Simulation summary

formula; symmetry; case; method; remark; result
α-cristobalite SiO2(101) with 2.4 OSiMe3 and 2.4 OH per nm²; -; "C atom (in a molecule with no bond to the surface; bonded to O and 2 C; one of 2 alike) of intact adsorbed acetylacetone (enol), coverage 0.61 per nm²"; PBEsol ΔSCF on r2SCAN+rVV10 geometries; "not checked against measurements; one of several forms of this termination; at best metastable, as a reacted form is lower"; C 1s CLS relative to the C bonded to O and 2 C in gas-phase acetylacetone (Hacac), with C–O bond 1.25 Å and C–C bonds 1.43 to 1.50 Å -0.52 eV
pristine am-Al2O3 surface; -; Al atom (bonded to 3 C, and to O of the surface) of intact adsorbed AlMe3, adsorbed at an areal density of 0.90/nm²; PBEsol ΔSCF on r2SCAN+rVV10 geometries; "its lab check passed, but had no case like this; one small patch, and a learned potential made the glass; at best metastable, as a reacted form is lower"; EB(Al 2p3/2) − EB(substrate Al 2p3/2) -0.89 eV
bare Ru(0001); -; band of the C-H stretch of CH bonded to two C and Co (5 modes per cell) at the reacting site after the step CoCp(CO)2 → Co(C5H5)(CO)* + CO*, 1.0 nm² cell; r2SCAN+rVV10; the product may have lower forms; "mean bond distance of the stretching bonds 1.081 Å; longitudinal Cartesian force constant between the bonded atoms 33.9 eV/Å²"
ordered Ga0.25Al0.75P; P-43m, cubic; interstitial platinum atom, ordered structure, atoms exchanged with the bulk elements; hybrid DFT (HSE06); "a lower state may be missing; a hybrid suits this metal reservoir poorly; not checked against measurements"; "formation energy (EF = Eg/2) 1.21 eV; q minimizing the formation energy E_f(q) at EF = Eg/2 above the VBM 0.00 e; E_form at the VBM (q = +2) 0.65 eV; E_form at the VBM (q = +1) 0.73 eV; E_form at the VBM (q = 0) 1.21 eV"
clean (100) facet of the cubic polymorph of TaN (distorted structure); -; "surface Ta atom (bonded to 5 N, and to F of the adsorbate; 0.7 Å below the adsorbate-free surface's top heavy atom) beside intact adsorbed CHF3, adsorbed at an areal density of 0.65/nm²"; PBEsol ΔSCF on r2SCAN+rVV10 geometries; "its lab check passed, but had no case like this; the thin slab distorts; the surface is metastable, as it has a lower form; the slab is probably too thin, so it may be 0.4 eV off"; EB(Ta 4f7/2) − EB(substrate Ta 4f7/2) -0.13 eV
4H-SiC; -; vanadium substitutional on silicon next to a carbon-on-silicon antisite, 4H polytype, charge 0, C1 symmetry, local vibrational mode: the 3rd highest of 6, mostly of atoms other than the defect's C, in a phonon gap; DFT (r2SCAN); its lab check passed, but had no case like this; change in harmonic wavenumber when the defect's carbon-12 atom is replaced by carbon-13 -2.5 cm-1
monoclinic HfO2; P21/c; La on Hf's site next to interstitial H, charge 0, C1 symmetry, local vibrational mode: the highest of 2, mainly a stretch of O-H; DFT (r2SCAN); the neighbours' giving way would lower it by roughly 2%; "v = 0 → 1 transition wavenumber in this mode's one-dimensional anharmonic potential 3307 cm-1; first-overtone band position including anharmonicity 6408 cm-1; anharmonic fundamental ν01 after H → D isotopic substitution 2445 cm-1; anharmonicity-corrected H/D isotopic wavenumber ratio 1.353; relative anharmonic shift from the harmonic wavenumber -5.6 %"
Si0.5Ge0.5(100)-(2×1):H with one H per dimer atom; -; "N atom (in NH2; bonded to 2 H, and to Si of the surface) of reacted NH (turned into NH2 (with H from the slab, on Si)), adsorbed at an areal density of 0.82/nm²"; PBEsol ΔSCF on r2SCAN+rVV10 geometries; "not checked against measurements; one random arrangement of the alloy; other products may be lower"; EB(N 1s) − EB(N 1s of N bonded to 3 H in gas-phase NH3) -2.46 eV